Simulation summary

Formula; Space group; Functional; Result
Mn2PdAu; Pmmm; r2SCAN; "Mn 3d partial density of states at the Fermi level per eV per Mn atom 0.20; Pd 4d partial density of states at the Fermi level per eV per Pd atom 0.11; Au 5d partial density of states at the Fermi level per eV per Au atom 0.064"
cubic Pd7Mg4Si6; Im-3m; r2SCAN; "Pd 4d partial density of states at the Fermi level per eV per Pd atom 0.15; Si 3p partial density of states at the Fermi level per eV per Si atom 0.25"